HSE06//r2SCAN+rVV10 gives the removal of one surface atom as GaBr3(g) on amorphous InGaZnO4 with 12.0 HBr nm⁻² adsorbed on the clean surface (periodic surface cell, 1.16 nm² in area) (remark: not checked against measurements; a rebuilt layer, which a real surface needn't reach; an upper bound; one patch of a glass that a learned potential made) a removal energy at the easiest site found, with any ligands taken from the surface of 1.26 eV.
r2SCAN + SOC + a Boltzmann size-effect model predicts that purple plague (AuAl2) [Fm-3m] (single-crystalline, specularity parameter p = 0, average over crystal orientations) (remark: not checked against measurements; its bulk resistivity comes from a calculation that missed its lab check) has a resistivity at 295 K for a film thickness of 5 nm of 17.5 μΩ-cm, a resistivity at 295 K for a film thickness of 10 nm of 12.4 μΩ-cm, a resistivity at 295 K for a film thickness of 20 nm of 9.60 μΩ-cm and a resistivity at 295 K for a film thickness of 50 nm of 7.87 μΩ-cm.